Ru2AgCu3 (space group Amm2) (at 6 GPa) was studied in r²SCAN, where its volume per atom equals 13.0 Å3/atom. Al3Ga5C2O8 (space group P1) was studied in LDA, where its volume per atom equals 12.9 Å3/atom.